Calculated properties

- amorphous GaZnO_x (Ga/Zn = 1/1), Ga atom (bonded to 4 O; 3.80 Å from the defect) at interstitial H (charge -1; as H on metal; nearest metals Ga at 1.6 Å, Ga at 2.5 Å, Zn at 2.7 Å, Ga at 2.8 Å and Zn at 3.0 Å): LAK on r2SCAN geometries (remark: such values missed their lab check; a learned potential made the glass; usually not the lowest form at this charge; includes a lasting rearrangement of the glass) C_Q (e²qQ/h) of ⁷¹Ga 15.0 MHz
- monoclinic ZrO2 in P21/c, F on O's site next to Sc on Zr's site, charge +1, spin 1/2, on the O site with 3 Zr at a mean 2.09 Å, about C1 symmetry, nucleus: O with 3 Zr at 2.06 to 2.15 Å, 2.72 Å from the atom with the most spin: HSE06 smallest-magnitude principal value of the ¹⁷O hyperfine tensor 1.75 MHz, intermediate-magnitude principal value of the ¹⁷O hyperfine tensor 2.12 MHz, largest-magnitude principal value of the ¹⁷O hyperfine tensor -18.0 MHz, A_iso^core(¹⁷O) 5.54 MHz
- Nb-doped Rh Σ5 (210)[001] symmetric tilt grain boundary (fcc), substituting for Rh 1.8 Å from the boundary plane, one solute atom per 0.81 nm²: r2SCAN (remark: this method missed its lab check) solute segregation energy, referenced to a substitutional site in bulk Rh (negative values favour segregation) -0.11 eV
- a-InGaZnO (In:Ga:Zn = 3:1:1), Zn atom (with a share of the trapped electrons; neighbours O at 1.98 and 1.99 Å; nearest metal In at 2.55 Å; 5.41 Å from the defect) at interstitial H (charge -1; as a hydroxyl; nearest metals Ga at 2.5 Å, In at 2.7 Å, Ga at 2.7 Å, In at 2.9 Å and Ga at 3.1 Å): r2SCAN ΔSCF (remark: not checked against measurements; a learned potential made the glass; it may ionize in a larger cell; metals trap two of the electrons, and in HSE06 such forms are almost never as stable as charge +1; includes a lasting rearrangement of the glass; without the cell's charged background, about 0.2 eV higher per unit of positive charge) Zn 2p core-level binding energy shift relative to the Zn average in the defect-free film 0.27 eV
- the reaction SiHCl3* → SiHCl2* + Cl* on Si-terminated Mo3Si(110) precovered with 5.9 I per nm², 1.35 nm² cell: r2SCAN+rVV10//rev-vdW-DF2 (remark: the same calculation in rev-vdW-DF2 missed its lab check on clean surfaces' barriers; an adsorbed state may be short-lived; the layer rearranges into a higher form than its reference, and a lower one may exist; only an estimate, as no saddle converged) reverse activation barrier from the separately adsorbed products 0.35 eV
- reaction IrCl* → Ir* + Cl* on Al/Ir-terminated IrAl(110) precovered with 6.8 Al(CH3) per nm², 1.02 nm² cell: r2SCAN+rVV10//rev-vdW-DF2 (remark: the same calculation in rev-vdW-DF2 missed its lab check on clean surfaces' barriers; only an estimate, as no saddle converged) barrier height from the adsorbed reactant to the transition state 2.24 eV, transition-state energy relative to that on the clean surface, both referenced to the gas phase -0.32 eV
- Q³ α-cristobalite SiO₂(101) surface (4.9 SiOH nm⁻²), band of the O-H stretch of hydrogen-bonded OH bonded to Si (the higher in wavenumber of 2 such; one mode per cell) at the reacting site after the step O-H* + Mo(NMe2)4 → O-Mo(NMe2)3* + HNMe2, 1.6 nm² cell: rev-vdW-DF2 (remark: such values missed their lab check in r2SCAN+rVV10; the product may have lower forms) ν̃_harm 3359 cm^-1
- hafnon (hafnium orthosilicate), (P_Si–Ti_Hf) defect complex, charge -3, spin 1, about C1 symmetry, nucleus: Si with 4 O at 1.60 to 1.63 Å, 3.49 Å from the atom with the most spin: DD-PBE0 on HSE06 geometries ∫(ρ↑ − ρ↓) dV over the atom's Voronoi cell 0.005 electrons
- [Co(C₅H₇O₂)₂(H₂O)₂] in aqueous solution, octahedral, quartet, ligand bound by 4 carbonyl O; ligand, in any protonation state: acetylacetonate: B3LYP-D4/C-PCM with 12 explicit outer waters average Co–O_carbonyl distance 2.085 Å, mean Co–O(water) bond distance 2.151 Å, number of H-bonds donated to outer-shell waters 4, number of H-bonds accepted by the solute from the outer waters 6
- corundum (aluminium oxide), (Ge_Al–Zr_Al) defect complex, charge -1, spin 1/2, about C3 symmetry, nucleus: Al with 6 O at 1.79 to 1.99 Å, 2.99 Å from the atom with the most spin, mean of 3 alike: PBEsol on HSE06 geometries ²⁷Al quadrupolar coupling constant -4.48 MHz, ∫(ρ↑ − ρ↓) dV over the atom's Voronoi cell 0.002 electrons
- gaseous ZnMe(iBu), name: isobutyl(methyl)zinc: binary-encounter-Bethe (BEB) theory on G0W0 levels//ωB97X-D3(BJ) (remark: not checked against measurements) electron energy E_max at peak ionization cross section 76 eV
- surface step Al(CH₃)₂Cl(ads) → Al(CH₃)Cl(ads) + CH₃(ads) on Al/Ni-terminated NiAl(110) with a preadsorbed iPr-amd coverage of 1.2 nm⁻², 1.64 nm² cell, iPr-amd: N,N'-diisopropylacetamidinate: harmonic transition-state theory on optB88-vdW//rev-vdW-DF2 (remark: the same calculation in rev-vdW-DF2 missed its lab check on clean surfaces' barriers; the barrier may be too high, as the path starts above the reactants' lowest state; the saddle has no imaginary mode on a rigid slab; may be too fast, as any rise to the separated fragments isn't counted) log10(k1/s⁻¹), forward step, T = 200 °C 7.2, log10(k1/s⁻¹), forward step, T = 300 °C 8.1, log10(k1/s⁻¹), forward step, T = 400 °C 8.8, log₁₀ of the reaction probability per gas-surface collision at 300 °C, without blocking by the layer -2.0
- bare Mo(110), band of the C-H stretch of CH3 bonded to three Mo (one mode per cell) at the reacting site after the step AlMe2(OiPr) → AlMe(OiPr)* + Me*, 1.1 nm² cell: r2SCAN+rVV10 (remark: the product may have lower forms) average length of the stretching bonds 1.111 Å, bond-projected interatomic force constant in Cartesian coordinates 26.2 eV/Å²
- β-Si₃N₄(0001) (clean, reconstructed surface), one impact of a neutral 50 eV Ar atom, incident at 30° from the normal, on a line that passes 0.99 Å from N 1.7 Å below the top and 1.98 Å from Si 1.9 Å below the top, slab at 0 K, depths below the host's highest atom, negative above it: r2SCAN molecular dynamics (remark: one trajectory, not a mean) instantaneous separation r between the projectile and its nearest neighbour at 0.8 fs 3.39 Å, instantaneous separation r between the projectile and its nearest neighbour at 5 fs 3.00 Å, instantaneous separation r between the projectile and its nearest neighbour at 9.2 fs 2.71 Å, instantaneous separation r between the projectile and its nearest neighbour at 13.4 fs 2.31 Å, instantaneous separation r between the projectile and its nearest neighbour at 17.6 fs 1.83 Å, instantaneous separation r between the projectile and its nearest neighbour at 23.1 fs 1.69 Å
- Zn at the coincidence boundary between Cu (111) and Ti (0001), one solute atom per 0.66 nm², matched at 4:3 surface cells, rotated by 30°, Ti strained by -0.6% and -0.6%: PBEsol (remark: the same calculation in r2SCAN missed its lab check; an idealized interface, with no sites tried inside the Ti; the conductor would break within itself first) Rice-Wang strengthening energy per solute atom (positive = strengthening, negative = embrittling), solute remaining on the Ti surface 0.10 eV
- Mg at the coincidence interface of Ru(0001) with bcc Ta(110), substituting on the most open Ru site, one solute atom per 0.76 nm², matched at 6:5 surface cells, rotated by 19.5°, Ta strained by 0.2% and -1.8%: r2SCAN (remark: not checked against measurements; an idealized interface, with no sites tried inside the Ta) solute segregation energy, referenced to a substitutional site in bulk Ru (negative values favour segregation) -0.20 eV
- InGaZnO₄ (indium gallium zinc oxide) in P2/m, (Si_Ga–V_In) defect complex, with its cations ordered, on the In site with 6 O neighbours at a mean 2.19 Å, net spin 2 μB at charge +2 and 1 μB at charge +1: HSE06 (remark: the same atoms are lower as another defect) transition level ε(+2/+1) measured from the VBM 0.53 eV, transition level ε(+2/+1) measured down from the CBM 2.49 eV
- the first transition state in the aqueous cleavage of the Si-O bond of Si(OH)F2-OH by F⁻ with NH4⁺, 3 further explicit waters, etchant at 1 mol/L, its parts already together, associative path; at this point: Si-F forms: ωB97M-V/SMD//B3LYP-D4 Si-O WBO (bond to leaving group) 0.81, IAO-derived charge of the silicon center 2.03 e, IAO charge on the leaving O -0.93 e, WBI of the forming Si–F bond 0.14
- a free-standing (111) film of 5 cation layers cut from polar orthorhombic (Pca21) Hf0.5Zr0.5O2, polar axis c, Hf and Zr in alternate planes, with 1 × (O²⁻ added on the positive face and O²⁻ taken off on the negative face) per 45 Å² cell: r2SCAN+rVV10 (remark: not checked against measurements; includes the effect of the field from its faces' net charge) excess stress per surface transverse to the 7.14 Å cell edge (positive values tensile) 2.74 N/m, magnitude of the excess stress σxy per face (x along the 7.14 Å cell edge) 0.36 N/m
- TiSi₂ (titanium disilicide) in Cmcm, hafnium diffusion by exchange with a vacancy, on Ti's site, paired with a vacancy of Ti, axes a < c < b: RPBE on r2SCAN geometries (remark: not checked against measurements) solute–vacancy binding energy (positive = attractive) 0.05 eV
- the aqueous cleavage of the Si-O bond of SiF3-OSn(OH)3 (a cluster model of a silicate of Sn) by F⁻, 3 further explicit waters, etchant at 1 mol/L, associative path: ωB97M-V/C-PCM//B3LYP-D4 (remark: this method missed its lab check; includes the metal's uptake of water; the metal may hold too few waters; forms with a further bridge, which can be much lower, were left out) Gibbs free energy of the reactant complex relative to the separated reactants at 25 °C -62.8 kJ mol⁻¹, Gibbs energy of activation Δ‡G for TS1 measured from the isolated reactants (formation of the Si-F bond, 25 °C) -50.3 kJ mol⁻¹, free-energy difference at 25 °C (first intermediate, an adduct, minus separated reactants) -72.8 kJ mol⁻¹, relative Gibbs energy of TS2 (2 H transfers, 25 °C, separated reactants = 0) -42.0 kJ mol⁻¹, Gibbs energy ΔG of the 2nd intermediate (addition complex) relative to the infinitely separated reactants at 25 °C -67.5 kJ mol⁻¹, ΔG‡ for Si-O bond formation via TS3 measured from the separated reactants at 25 °C -50.4 kJ mol⁻¹
- wurtzite gallium(III) nitride, (As_N–Zn_Ga) defect complex, charge 0, spin 1/2, about Cs symmetry, nucleus: Ga with 4 N at 1.93 to 1.97 Å, 3.24 Å from the atom with the most spin: PBEsol on HSE06 geometries (remark: the isotropic part lacks core polarization) ⁶⁹Ga isotropic hyperfine coupling -9.57 MHz, Ga-69 dipolar hyperfine constant A_dip (A∥ = A_iso + 2A_dip) 0.86 MHz
- AB-type thermal ALD process for NiSi₂ (A = Ni(Me-amd)2, B = SiH₂I₂) on NiSi₂(111) with Si termination, doses: 10 Pa for 2 s then 100 Pa for 10 s, with 5 s purges, Me-amd: N,N'-dimethylacetamidinate: a mean-field microkinetic model on RPBE//rev-vdW-DF2 (worse than guessing on published processes) (remark: this model missed its lab check; growth from the precursor alone may be false; the precursor already loosens a ligand as it lands; the model has no sink for the precursor's carbon, so any that stays limits growth; saturation is unsure, as dense layers rebuild the surface; no growth of NiSi2, with solid C favoured; that may be false, as this functional puts deposition too far uphill) net areal density of Ni atoms added per cycle at 300 °C 0.00 atoms/nm², net areal density of Si atoms added per cycle at 300 °C 0.00 atoms/nm²
- h-boron nitride in P6₃/mmc, (C_N–Si_B) defect complex, at the measured lattice, charge +1, spin 1/2, about Cs symmetry, nucleus: N with 3 B at 1.44 to 1.46 Å, 2.57 Å from the atom with the most spin, mean of 2 alike: r2SCAN on HSE06 geometries ¹⁴N nuclear quadrupole coupling constant -0.46 MHz, ∫(ρ↑ − ρ↓) dV over the atom's Voronoi cell 0.024 electrons
- uncovered AlN(101̄0) surface, reaction N2H4 → NHNH2* + H* (dissociative adsorption), 0.93 nm² cell: r2SCAN+rVV10 (remark: not checked against measurements) adsorption energy of the reactant before it reacts (negative values mean binding) -2.67 eV, reaction energy from separated reactants to product -3.31 eV, E(product, best site found) − E(separated reactants) -3.69 eV
- amorphous InZnO_x (In/Zn = 1/2), O atom (neighbours Zn at 1.93 Å (which has 4 O), Zn at 2.01 Å (5 O), Zn at 2.10 Å (4 O), In at 2.14 Å (5 O); 2.03 Å from the defect) at an O vacancy (charge +2; the missing O was bonded to 2 In and 2 Zn; nearest metals In at 2.4 Å, In at 2.4 Å, Zn at 2.5 Å, Zn at 2.5 Å and Zn at 2.8 Å): LAK on r2SCAN geometries (remark: such values missed their lab check; a learned potential made the glass; includes a lasting rearrangement of the glass) C_Q(¹⁷O) 3.06 MHz, quadrupolar asymmetry parameter ηQ 0.80
- gaseous BMe2(acac), name: (acetylacetonato)dimethylborane: ωB97M-V//ωB97X-D3(BJ) C(2p) character of the hole left by vertical ionisation 57 %, O(2p) character of the hole left by vertical ionisation 32 %, r.m.s. radius of the orbital that loses an electron on vertical ionisation 2.0 Å
- Ta (tantalum metal) in P4₂/mnm, iridium hopping between interstitial positions: r2SCAN (remark: not checked against measurements; activation energies built on it missed their lab check) migration energy along [001] 0.93 eV, activation energy for migration in three dimensions 1.21 eV
- surface reaction CoH(PF₃)₃_ads → Co(PF₃)₃_ads + H_ads on single-crystal Co(0001): harmonic transition-state theory on r2SCAN+rVV10//rev-vdW-DF2 (remark: the same calculation in rev-vdW-DF2 missed its lab check on barriers) log10(k1/s⁻¹), forward step, T = 200 °C 10.7, log10(k1/s⁻¹), forward step, T = 300 °C 11.0, log10(k1/s⁻¹), forward step, T = 400 °C 11.2
- θ-CuAl₂(101) (Al/Cu termination) with a NH adlayer, 1.41 nm² cell: r2SCAN+rVV10//rev-vdW-DF2 (remark: not checked against measurements) average formation energy per adsorbate at a coverage of 0.7 nm⁻², relative to gas-phase NH₃ and H₂ -0.66 eV, average formation energy per adsorbate at a coverage of 4.3 nm⁻², relative to gas-phase NH₃ and H₂ -0.96 eV, average formation energy per adsorbate at a coverage of 6.4 nm⁻², relative to gas-phase NH₃ and H₂ -0.88 eV, average formation energy per adsorbate at a coverage of 8.5 nm⁻², relative to gas-phase NH₃ and H₂ -0.84 eV
- a-InGaZnO (In:Ga:Zn = 2:1:1), In atom (bonded to 6 O at 2.14 to 2.41 Å), defect-free, quenched sample 8: r2SCAN (remark: such values missed their lab check, which had only other elements; a learned potential made the glass) indium-115 quadrupolar coupling C_Q 218 MHz, quadrupolar asymmetry parameter ηQ 0.79
- PtSi in Pnma, free-standing 1.45 nm thick (010) film, 8 atomic layers, 300 K, current along [001]: r2SCAN (remark: not checked against measurements) ballistic conductance per width G/W at -0.2 eV relative to the Fermi level 5.35 G₀/nm, ballistic conductance per width G/W at -0.1 eV relative to the Fermi level 5.88 G₀/nm, ballistic conductance per width G/W at +0.1 eV relative to the Fermi level 6.00 G₀/nm, ballistic conductance per width G/W at +0.2 eV relative to the Fermi level 5.93 G₀/nm